Computed values

Crystal; Case; Functional; Remark; Result
gaseous SiHClBrI; name: bromochloroiodosilane; ωB97M-V//ωB97X-D3(BJ); not checked against measurements; "adiabatic electron affinity 1.08 eV; anion vertical detachment energy 2.66 eV"
gaseous PMe2(NCO); name: (isocyanato)dimethylphosphine; r2SCAN-D4//ωB97X-D3(BJ); "not checked against measurements; the ion is at best metastable; a dipole-bound anion wouldn't show in this basis"; adiabatic electron affinity (the anion is in loosely held pieces) 0.11 eV
gaseous WF4(NHMe); name: tetrafluoro(methylamido)tungsten; ωB97M-V//ωB97X-D3(BJ); not checked against measurements; adiabatic electron affinity 1.51 eV
gaseous MoOBr; name: bromooxomolybdenum; r2SCAN-D4//ωB97X-D3(BJ); "not checked against measurements; a ground state's spin is unsure"; "adiabatic electron affinity 1.30 eV; anion vertical detachment energy 1.31 eV"